{"compound": "S3SeVZr", "space_group": "Cm", "method": "HSE06+D3(BJ)", "largest atomic spin magnetic moment [Bohr magnetons]": 1.103}
{"compound": "CuZnIn intermetallic", "space_group": "F-43m", "system": "on the lattice of PtZnIn", "method": "DFT-LDA", "theoretical band gap Eg [eV]": 0.00}
{"compound": "GeLiNO", "space_group": "Pmmn", "method": "MACE-MPA-0 (machine-learned potential)", "volume [Å3/atom]": 9.2}
{"compound": "K4Rb2Au4BrCl", "space_group": "I-4m2", "method": "PET-OMat-S (machine-learned potential)", "ΔHf [eV per atom]": -0.83}
{"compound": "SrTiPt2In intermetallic", "space_group": "I-4m2", "method": "PET-MAD-S 1.6 (machine-learned potential)", "volume [Å3/atom]": 21.7}
{"compound": "YZrIr2Al intermetallic", "space_group": "I-4m2", "system": "+2.4% uniaxial strain along [001]", "method": "DFT (r2SCAN)", "remark": "without LO-TO splitting", "highest phonon wavenumber at q = 0 (without LO–TO splitting) [cm-1]": 343}
{"compound": "shandite-type In2Ni3Se2", "system": "at 16 GPa", "method": "DFT (r2SCAN)", "volume [Å3/atom]": 15.0}
{"compound": "Ag4Al3 intermetallic", "space_group": "Immm", "system": "-2% biaxial strain in the (001) plane", "method": "PET-MAD-S 1.6 (machine-learned potential)", "remark": "without LO-TO splitting", "highest phonon wavenumber at q = 0 (without LO–TO splitting) [cm-1]": 282}
{"compound": "CaMg2Ag4 intermetallic", "space_group": "I4/mmm", "method": "vdW-DF2", "ΔHf [eV per atom]": -0.33}
{"compound": "cadmium manganese sulfide Cd2MnS3", "space_group": "P6_3mc", "system": "+3% biaxial strain in the (11-20) plane", "method": "DFT (PBEsol)", "remark": "not the ground state", "volume [Å3/atom]": 24.1}
{"compound": "RbKAuBi intermetallic", "space_group": "Ama2", "method": "mBEEF", "volume [Å3/atom]": 39.0}
{"compound": "Br2LuS2Sc", "space_group": "Pmm2", "method": "optB88-vdW", "volume [Å3/atom]": 26.6}
{"compound": "sodium titanium oxide Na2Ti2O5", "space_group": "C2/m", "experiment": "Na2Ti2O5 (orthorhombic): density = 3.42 g/cm³", "method": "DFT (r2SCAN)", "ρ_calc [g/cc]": 3.034, "mean nearest-neighbor separation [Å]": 1.913, "a [Å]": 11.72, "unit cell dimension b [Å]": 3.654, "unit-cell parameter c [Å]": 5.736, "β (conventional cell) [°]": 99.07}
{"compound": "BaSrInAsO6", "space_group": "F-43m", "method": "DFT (PBEsol)", "remark": "without LO-TO splitting", "highest phonon wavenumber at q = 0 (without LO–TO splitting) [cm-1]": 750}
{"compound": "calcium nickel copper silicide CaNiCuSi2", "space_group": "I-4m2", "method": "hybrid DFT (HSE06)", "theoretical band gap Eg [eV]": 0.00}
{"compound": "InGaAl2P2Sb2", "space_group": "P2", "method": "DFT (r2SCAN)", "volume [Å3/atom]": 25.9}
{"compound": "CLaMo2Si2", "space_group": "P4/mmm", "method": "PET-OMAD-S (machine-learned potential)", "remark": "without LO-TO splitting", "highest phonon wavenumber at q = 0 (without LO–TO splitting) [cm-1]": 583}
{"compound": "titanium aluminum oxide Ti6Al2O", "space_group": "P-3m1", "method": "hybrid DFT (HSE06)", "theoretical band gap Eg [eV]": 0.00}
{"compound": "Au2PdZn intermetallic", "space_group": "P4/mmm", "method": "DFT (PBEsol)", "remark": "doubtful", "average Fermi velocity [10⁵ m/s]": 8.358}
{"compound": "L12 Rh3Ta", "system": "+1.2% uniaxial strain along [001]", "method": "TM", "DOS near EF (about ±0.2 eV) [states/eV per atom]": 0.511, "average Fermi velocity [10⁵ m/s]": 5.290, "strain energy Es [meV per atom]": 2.116, "uniaxial stress σ (positive in tension) [GPa]": 3.966}
{"compound": "Hf3Se5Te", "space_group": "R3", "method": "PET-OMat-S+D3(BJ) (machine-learned potential)", "stiffness matrix element C44 [GPa]": 15.62, "isotropic Poisson ratio (VRH)": 0.184}
{"compound": "NiCoAl intermetallic", "space_group": "Cmcm", "method": "DFT (PBEsol)", "ρ_calc [g/cc]": 7.100, "mean nearest-neighbor separation [Å]": 2.431, "a [Å]": 2.968, "unit cell dimension b [Å]": 11.83, "unit-cell parameter c [Å]": 3.852, "mean Co-site bond distance (CN = 14) [Å]": 2.608}
{"compound": "As4SiSnZn2", "space_group": "I-42m", "system": "at 0.5 GPa", "method": "r²SCAN+SOC", "theoretical band gap Eg [eV]": 0.31}
{"compound": "strontium hafnium sulfide Sr2HfS4", "space_group": "Pbam", "system": "-1% uniaxial strain along [010]", "method": "hybrid DFT (HSE06)", "theoretical smallest direct gap [eV]": 2.388}